Calculated properties

At the r2SCAN+rVV10 level, layered hexagonal (held flat) GaN with Ca on 12.5% of the cation sites and Ti on 12.5% of the cation sites (stress-free, one quasi-random Ga36Ca6Ti6N48 cell) shows an effective coordination number around N of 3.7 and a mean bond length around N of 1.990 Å. At the harmonic transition-state theory on optB88-vdW//rev-vdW-DF2 level, cyclo[CCHCHCHCH]* → CHCHCHCHC* on Ir(111) (remark: the same calculation in rev-vdW-DF2 missed its lab check on barriers) shows a log10 k_fwd (s⁻¹) at 200 °C of 3.6, a log10 k_fwd (s⁻¹) at 300 °C of 5.3, a log10 k_fwd (s⁻¹) at 400 °C of 6.5 and a base-10 logarithm of the reverse reaction rate constant in s⁻¹ at 300 °C of -1.1. According to scalar-relativistic r2SCAN, the Li–Os pair (neutral atoms, isolated) (lowest-energy electronic solution found, head-on encounter, energy as ECM) (remark: not checked against measurements) has a distance of closest approach at 300 eV of 0.535 Å, a distance of closest approach at 1000 eV of 0.3516 Å and a distance of closest approach at 3000 eV of 0.2206 Å. According to CCSD(T)//ωB97X-D3(BJ), gaseous BF2(OH) (name: difluoro(hydroxy)borane) (remark: not checked against measurements) has a VIE of 14.03 eV and an adiabatic IE of 12.98 eV.